Computed values

r2SCAN+rVV10 run on Si(100)-(2×1), with one F on each dimer atom, surface F atom (bonded to Si of the adsorbate; 0.1 Å below the adsorbate-free surface's top heavy atom) beside reacted trisilylamine (split into FH8NSi3 (with F from the slab, with no bond to the surface) and H (on Si)), coverage 0.85 per nm² (remark: other products may be lower) finished: length of the F-Si bond to the adsorbed species = 1.62 Å
r2SCAN+rVV10 run on pristine (001) facet of C54-type TiSi₂, F atom (bonded to Si) of intact adsorbed SiF2, areal coverage of 0.64 per square nanometer (remark: the thin slab distorts; the surface is metastable, as it has a lower form; a bond of the surface opens) finished: d_F-Si = 1.60 Å, z coordinate relative to the highest non-hydrogen atom of the slab without adsorbate = 3.3 Å